Calculated properties

When F on S's site next to Ti on Mo's site in 2H-MoS2 (P63/mmc) (2H polytype, at the measured lattice, charge -1, atom: S with 1 Ti at 2.39 Å and 2 Mo at 2.41 to 2.42 Å, 2.4 Å from the defect) is calculated with r²SCAN, the Bader charge of S (ground state) is -0.74 e and the change in the Bader charge of S (from the perfect crystal) is -0.11 e.
When H at an interstitial site in amorphous In-Sn-Zn oxide (In:Sn:Zn = 1:1:1 at. ratio) (charge +1, as a hydroxyl whose O is bonded to Zn at 1.98 Å, In at 2.16 Å, In at 2.21 Å, with the next O 1.46 Å from H) is calculated with r²SCAN (remark: a learned potential made the glass; this method's wavenumbers just missed their lab check), the harmonic O-H stretch wavenumber is 2464 cm-1, the O-H bond length is 1.030 Å and the Bader charge of H is 0.63 e.